Simulation summary

Ag₂BaMgNb₂O₈ [P3̄] was studied in r²SCAN, where its density equals 5.615 g/cm³, its mean distance to the nearest neighbour equals 2.006 Å, its lattice constant a equals 5.681 Å, its lattice constant c equals 7.314 Å and its mean distance from the Nb site to its 4 nearest neighbours equals 1.856 Å.
Within r²SCAN, the cadmium zinc oxide Cd₂ZnO₃ [P3̄m1] is found to have a density of 7.799 g/cm³, a mean distance to the nearest neighbour of 2.262 Å, a lattice constant a of 3.224 Å, a lattice constant c of 7.999 Å and a mean distance from the Cd site to its 6 nearest neighbours of 2.345 Å.
Fe₂GaHf₂Ir₂Tl [P4̄m2] was studied in r²SCAN, where its density equals 15.18 g/cm³, its mean distance to the nearest neighbour equals 2.693 Å, its lattice constant a equals 4.422 Å, its lattice constant c equals 12.61 Å and its mean distance from the Tl site to its 8 nearest neighbours equals 2.761 Å.
Within r²SCAN, the yttrium gold tin sulfide YAuSn₂S₄ [P2/m] is found to have a density of 5.878 g/cm³, a mean distance to the nearest neighbour of 2.757 Å, a lattice constant a of 6.965 Å, a lattice constant b of 3.974 Å, a lattice constant c of 7.147 Å and a β of the conventional cell of 111.5 °.
Within GGA-PBEsol, AsN₂U₂ [P3̄m1] is found to have a density of 11.72 g/cm³, a mean distance to the nearest neighbour of 2.371 Å, a lattice constant a of 3.777 Å, a lattice constant c of 6.643 Å and a mean distance from the As site to its 6 nearest neighbours of 2.903 Å. In experiments on it, a = 3.833, c = 6.737 Å (Ce2O2S type).
the scandium gallium aluminum nitride ScGa₃Al₂N₆ [C222] was studied in r²SCAN, where its density equals 4.690 g/cm³, its mean distance to the nearest neighbour equals 1.930 Å, its lattice constant a equals 4.497 Å, its lattice constant b equals 13.63 Å, its lattice constant c equals 4.531 Å and its mean distance from the Sc site to its 4 nearest neighbours equals 2.065 Å.
dicobalt nitride (Co₂N) [Pbcn] was studied in r²SCAN, where its density equals 8.200 g/cm³, its mean distance to the nearest neighbour equals 1.855 Å, its lattice constant a equals 4.214 Å, its lattice constant b equals 5.328 Å, its lattice constant c equals 4.758 Å and its shortest distance from Co to another atom equals 1.855 Å. Experiment gives Co2N (Pnnm) a density of 7.66 g/cm³ (X-ray density).
Within HSE06, the rubidium zinc chloride RbZn₂Cl₅ [C2] is found to have a density of 2.687 g/cm³, a mean distance to the nearest neighbour of 2.395 Å, a lattice constant a of 11.39 Å, a lattice constant b of 5.531 Å, a lattice constant c of 7.770 Å and a β of the conventional cell of 96.54 °.
Within r²SCAN, IrRu8 [I4/mmm] is found to have a density of 13.49 g/cm³, a mean distance to the nearest neighbour of 2.672 Å, a lattice constant a of 8.056 Å, a lattice constant c of 3.795 Å and a mean distance from the Ru site to its 12 nearest neighbours of 2.684 Å.
Within GGA-PBEsol, C₂N₃Ti₄W [R3m] is found to have a density of 7.572 g/cm³, a mean distance to the nearest neighbour of 2.113 Å, a lattice constant a of 3.004 Å, a lattice constant c of 37.15 Å and a mean distance from the W site to its 6 nearest neighbours of 2.158 Å.
Na₃RbK₂Bi₂ intermetallic [P3m1] was studied in r²SCAN, where its density equals 3.407 g/cm³, its mean distance to the nearest neighbour equals 3.308 Å, its lattice constant a equals 6.013 Å, its lattice constant c equals 10.13 Å and its mean distance from the Na site to its 11 nearest neighbours equals 3.749 Å.
Within GGA-PBEsol, PrPtPdMg intermetallic [P6₃mc] is found to have a density of 9.794 g/cm³, a mean distance to the nearest neighbour of 2.776 Å, a lattice constant a of 4.497 Å, a lattice constant c of 9.037 Å and a mean distance from the Mg site to its 6 nearest neighbours of 2.711 Å.
Within r2SCAN+D3(BJ), C₁₂H₁₆Cl₂AgN₄O₈ [P1̄] is found to have a density of 2.080 g/cm³, a mean distance to the nearest neighbour of 1.208 Å, a lattice constant a of 7.721 Å, a lattice constant b of 7.779 Å, a lattice constant c of 7.801 Å and a mean distance from the Ag site to its 4 nearest neighbours of 2.189 Å.
the barium strontium zinc telluride BaSr₂ZnTe₄ [P2/m] was studied in GGA-PBEsol, where its density equals 5.254 g/cm³, its mean distance to the nearest neighbour equals 3.113 Å, its lattice constant a equals 8.132 Å, its lattice constant b equals 4.487 Å, its lattice constant c equals 8.215 Å and its β of the conventional cell equals 110.5 °.
the lanthanum erbium copper silicide LaErCu₂Si₂ [P3̄m1] was studied in GGA-PBEsol, where its density equals 7.079 g/cm³, its mean distance to the nearest neighbour equals 2.615 Å, its lattice constant a equals 4.151 Å, its lattice constant c equals 7.694 Å and its mean distance from the Er site to its 12 nearest neighbours equals 2.969 Å.
HfSeSnTe₃ [Pm] was studied in r2SCAN+rVV10, where its density equals 6.730 g/cm³, its mean distance to the nearest neighbour equals 2.789 Å, its lattice constant a equals 6.698 Å, its lattice constant b equals 3.892 Å, its lattice constant c equals 7.184 Å and its β of the conventional cell equals 90.66 °.